Computed values

| Crystal | Space group | System | measured | Theory | Electron affinity (EA) [eV] |
|---|---|---|---|---|---|
| NaIBr3 | P-1 | (001) slab, thickness t = 16.1 Å | - | N12-SX | 4.40 |
| berndtite (tin disulfide) | P-3m1 | free-standing 2D crystal, 1 layer thick | SnS2 (P-3m1): electron affinity = 4.24 eV | PBEsol+D3(BJ) | 5.23 |